{"formula": "MgZnS2", "sg": "Pna21", "xc": "an estimate of the branch point (r2SCAN)", "height of the branch point above the valence-band top [eV]": 2.04}
{"formula": "monoclinic SrGeS3", "sg": "P2_1/c, No. 14", "xc": "an estimate of the branch point (r2SCAN+rVV10)", "height of the branch point above the valence-band top [eV]": 1.46}
{"formula": "hexagonal CaIn2P2", "sg": "P6_3/mmc, No. 194", "xc": "an estimate of the branch point (r2SCAN+rVV10)", "height of the branch point above the valence-band top [eV]": -0.34}
{"formula": "chalcopyrite MgSiAs2", "sg": "I-42d", "xc": "an estimate of the branch point (r2SCAN+rVV10)", "height of the branch point above the valence-band top [eV]": 0.54}
{"formula": "InAlTe3", "sg": "Cc", "xc": "an estimate of the branch point (r2SCAN+rVV10)", "height of the branch point above the valence-band top [eV]": 0.36}
{"formula": "Ca4N2S", "sg": "Pnma", "xc": "an estimate of the branch point (r2SCAN+rVV10)", "height of the branch point above the valence-band top [eV]": 1.27}
{"formula": "tetragonal In2GeSe", "sg": "I-42d, No. 122", "xc": "an estimate of the branch point (r2SCAN+rVV10)", "height of the branch point above the valence-band top [eV]": 0.34}
{"formula": "orthorhombic SiTe", "sg": "Cmc2_1, No. 36", "xc": "an estimate of the branch point (r2SCAN+rVV10)", "height of the branch point above the valence-band top [eV]": -0.15}
{"formula": "tetragonal Cd2TeSe", "sg": "P-4m2, No. 115", "xc": "an estimate of the branch point (r2SCAN+rVV10)", "height of the branch point above the valence-band top [eV]": 1.01}
{"formula": "orthorhombic MgB2O4", "sg": "Pbcn, No. 60", "xc": "an estimate of the branch point (r2SCAN)", "height of the branch point above the valence-band top [eV]": 3.42}
{"formula": "orthorhombic CdP2", "sg": "Pna2_1, No. 33", "xc": "an estimate of the branch point (r2SCAN+rVV10)", "height of the branch point above the valence-band top [eV]": 0.41}
{"formula": "orthorhombic Ba2CaP2", "sg": "Cmcm, No. 63", "xc": "an estimate of the branch point (r2SCAN+rVV10)", "height of the branch point above the valence-band top [eV]": 0.59}
{"formula": "rhombohedral AlGeTe3", "sg": "R-3, No. 148", "xc": "an estimate of the branch point (r2SCAN+rVV10)", "height of the branch point above the valence-band top [eV]": 0.54}
{"formula": "rhombohedral Mg3Ga2Se6", "sg": "R3, No. 146", "xc": "an estimate of the branch point (r2SCAN)", "height of the branch point above the valence-band top [eV]": 1.29}
{"formula": "InO", "sg": "I4/mmm", "xc": "an estimate of the branch point (r2SCAN)", "height of the branch point above the valence-band top [eV]": 0.95}
{"formula": "tetragonal Mg4Te3Se", "sg": "P-4m2, No. 115", "xc": "an estimate of the branch point (r2SCAN+rVV10)", "height of the branch point above the valence-band top [eV]": 1.69}
{"formula": "orthorhombic Mg2ZnS3", "sg": "Cmc2_1, No. 36", "xc": "an estimate of the branch point (r2SCAN+rVV10)", "height of the branch point above the valence-band top [eV]": 2.14}
{"formula": "Sr4Bi2O", "sg": "I4mm", "xc": "an estimate of the branch point (r2SCAN+rVV10)", "height of the branch point above the valence-band top [eV]": 0.56}
{"formula": "CaZn2As2", "sg": "P-3m1", "xc": "an estimate of the branch point (r2SCAN)", "height of the branch point above the valence-band top [eV]": 0.06}
{"formula": "trigonal GaGeO3", "sg": "P-31m, No. 162", "xc": "an estimate of the branch point (r2SCAN)", "height of the branch point above the valence-band top [eV]": 2.34}
{"formula": "tetragonal Al2SbAs", "sg": "I-42d, No. 122", "xc": "an estimate of the branch point (r2SCAN+rVV10)", "height of the branch point above the valence-band top [eV]": 0.52}
{"formula": "InGa2N3", "sg": "Cmc21", "xc": "an estimate of the branch point (r2SCAN)", "height of the branch point above the valence-band top [eV]": 1.71}
{"formula": "CuAu-ordered GaAlAs2", "xc": "an estimate of the branch point (r2SCAN)", "height of the branch point above the valence-band top [eV]": 0.55}
{"formula": "orthorhombic SrGa2As2O7", "sg": "Pnma, No. 62", "xc": "an estimate of the branch point (r2SCAN)", "height of the branch point above the valence-band top [eV]": 1.62}
{"formula": "tetragonal BaCdAsF", "sg": "P4/nmm, No. 129", "xc": "an estimate of the branch point (r2SCAN+rVV10)", "height of the branch point above the valence-band top [eV]": -0.08}